1. ordered In<sub>0.5</sub>Al<sub>0.5</sub>P (space group P-4m2), substitutional Li impurity at the In site (Li<sub>In</sub>): r2SCAN (remark: this charge state isn't settled) minimum Li–P interatomic distance in charge state +4 2.53 Å, Li dopant offset from the lattice site at q = +4 2.48 Å, minimum Li–P interatomic distance in charge state -1 2.40 Å, Li dopant offset from the lattice site at q = -1 0.12 Å, minimum Li–P interatomic distance in charge state -2 2.42 Å, Li dopant offset from the lattice site at q = -2 0.02 Å